In2Al3N3P2 (R3m)
functional: DFT (LDA)
calculated band gap: 0.0 eV

marcasite-type FeSe2 (Pnnm), (010) plane strained biaxially by +3%
functional: r2SCANh
calculated band gap: 1.5 eV
observed: unstrained FeSe2 (orthorhombic, Pnnm): band gap 1.0 eV